Calculated properties

monoclinic Te3ZnZr (C2/m, monoclinic); r²SCAN+rVV10; cell volume per atom 30.4 Å3/atom
monoclinic As4Mg3Sb2 (C2/m, monoclinic); r²SCAN+rVV10; E_f -0.30 eV atom⁻¹
trigonal FeGe2YZn (P3m1, trigonal); r2SCAN meta-GGA; cell volume per atom 19.7 Å3/atom
Si3S7 (P1); r²SCAN+rVV10; volumetric mass density 2.03 g/cm^3; decomposition energy ΔEd (compound minus competing phases) 15 meV/atom; cohesive energy Ec 4.26 eV atom⁻¹
trigonal Se7WZr2 (P-3m1, trigonal); r²SCAN+rVV10; cell volume per atom 25.0 Å3/atom
SiF4 (I-43m); diffusion Monte Carlo on cohesion (with LDA's fixed nodes); DMC cohesive energy 5.08 eV atom⁻¹
rhombohedral GeNi3S5 (R-3m, rhombohedral); r²SCAN+rVV10 (remark: the magnetic order is undecided); net magnetization 0.00 μ_B/atom
tetragonal Cr3N2 (112) (I4/mmm, tetragonal); r²SCAN+rVV10; surface energy per unit area 2.81 J/m²
tetragonal AlAs4CuGeSn (I-4, tetragonal); r2SCAN meta-GGA; volumetric mass density 5.14 g/cm^3; decomposition energy ΔEd (compound minus competing phases) 15 meV/atom
tetragonal Au3BiCaF2 (P4mm, tetragonal); r2SCAN meta-GGA; cell volume per atom 18.1 Å3/atom
monoclinic N5ScW2 (P2_1/c, monoclinic); r2SCAN meta-GGA; E_f -0.85 eV atom⁻¹
Cd4As2IF (I-42m); HSE06 hybrid DFT; calculated Eg 0.89 eV
hexagonal Co9MnSi2Tm5Zr (P6_3mc, hexagonal); r2SCAN meta-GGA; volumetric mass density 9.59 g/cm^3; decomposition energy ΔEd (compound minus competing phases) 52 meV/atom; total DOS at the Fermi energy 0.46 per eV per atom
monoclinic AlS3Sr2 (P2/c, monoclinic); r2SCAN meta-GGA; volumetric mass density 3.23 g/cm^3; decomposition energy ΔEd (compound minus competing phases) 313 meV/atom; cohesive energy Ec 4.39 eV atom⁻¹
orthorhombic Mo2N6W (Cmcm, orthorhombic); r2SCAN meta-GGA; cell volume per atom 9.5 Å3/atom
monoclinic MgO4SnZr (Pc, monoclinic); r²SCAN+rVV10; E_f -2.83 eV atom⁻¹
orthorhombic CdCoFe2O10V2 (Pmn2_1, orthorhombic); r2SCAN meta-GGA (remark: the magnetic order is undecided); maximum atomic magnetic moment μ_max 3.77 Bohr magnetons; magnetization 0.00 T; min(E_non-FM) − EFM -84 meV per magnetic atom
tetragonal MnNb4Te4 (P4/m, tetragonal), double counting: fixed, bands: r2scan, kelvin: 600; r²SCAN+DMFT at 600 K with a fixed double counting; relative DMFT spectral weight of the magnetic ions at the poorer gap edge (taken as 0 for no gap or a gap set by a wide band) 0.00 %
triclinic CrFSe3Zr (P-1, triclinic); r²SCAN+rVV10 (remark: the magnetic order is undecided); net magnetization 0.50 μ_B/atom
orthorhombic Ag2Au4Ra (Pmn2_1, orthorhombic); r2SCAN meta-GGA; cell volume per atom 22.4 Å3/atom
triclinic BaO16V6 (P-1, triclinic); r²SCAN+U; modulus of rigidity (G) 21 GPa; Young's modulus 53 GPa
rhombohedral BLiO4Si (3-1-21) (R3, rhombohedral); r2SCAN meta-GGA; surface energy per unit area 1.26 J/m²
orthorhombic As3ScSr3 (Cmcm, orthorhombic); r2SCAN meta-GGA; cell volume per atom 30.2 Å3/atom
hexagonal AsBe2GeLa2 (P6_3mc, hexagonal); r2SCAN meta-GGA; volumetric mass density 5.98 g/cm^3; decomposition energy ΔEd (compound minus competing phases) 118 meV/atom; cohesive energy Ec 4.55 eV atom⁻¹; total DOS at the Fermi energy 0.43 per eV per atom
MgNb2RuSe6 (Pm); r²SCAN+rVV10; net magnetization 0.00 μ_B/atom
tetragonal Al2BeN4Si (I-42m, tetragonal); diffusion Monte Carlo on cohesion (with LDA's fixed nodes); DMC cohesive energy 5.81 eV atom⁻¹
monoclinic In2MoO5 (C2/c, monoclinic); HSE06 hybrid DFT; E_f -1.65 eV atom⁻¹
monoclinic PbSi3Tl5 (P2_1/m, monoclinic); r2SCAN meta-GGA; E_f 0.03 eV atom⁻¹
orthorhombic As4Ba2Fe3Ir (010) (Ibam, orthorhombic); r2SCAN meta-GGA; surface energy per unit area 0.77 J/m²
Cu3ZrO4 (P1); r2SCAN meta-GGA; net magnetization 0.02 μ_B/atom
hexagonal GeSr6 (P-62m, hexagonal); r2SCAN meta-GGA; cell volume per atom 47.0 Å3/atom
cubic AlTiY2 (Fm-3m, cubic); r2SCAN meta-GGA; volumetric mass density 4.23 g/cm^3; decomposition energy ΔEd (compound minus competing phases) 118 meV/atom; cohesive energy Ec 4.28 eV atom⁻¹; total DOS at the Fermi energy 0.59 per eV per atom